Simulation summary

Zr8Ti (space group I4/mmm); r2SCAN; mean Zr Bader volume 23.2 Å3; mean Ti Bader volume 18.2 Å3
C$_3$H$_3$CuN$_2$ (space group P2$_1$/c); r2SCAN+rVV10; mean Cu Bader volume 12.8 Å3; mean C Bader volume 11.0 Å3; mean N Bader volume 20.1 Å3; mean H Bader volume 6.2 Å3
Sr$_2$AgZnN (space group P2$_1$/m); r2SCAN; mean Sr Bader volume 20.6 Å3; mean Ag Bader volume 37.8 Å3; mean Zn Bader volume 21.2 Å3; mean N Bader volume 19.8 Å3
La$_4$AuGa (space group P2$_1$/m); r2SCAN; mean La Bader volume 28.4 Å3; mean Au Bader volume 35.6 Å3; mean Ga Bader volume 33.2 Å3